BaSrCo2Rh4In8 (space group P2/m) / PET-OMat-S (machine-learned potential) / mean atomic volume 22.1 Å³/atom
Ga6AlPSb6 (space group Imm2) / HISS / mean atomic volume 27.0 Å³/atom